DFT results

silica (SiO2) (space group P6322), +2.4% uniaxial strain along [0001], other dimensions held; PET-OMAD-S (machine-learned potential); lowest q = 0 optical phonon frequency ν_opt (minus sign if imaginary): 43.93 cm⁻¹